PET-OMat-S (machine-learned potential) run on Au2SnBi (Pmmn) finished: energy relative to the Cm structure = -12.26 meV/atom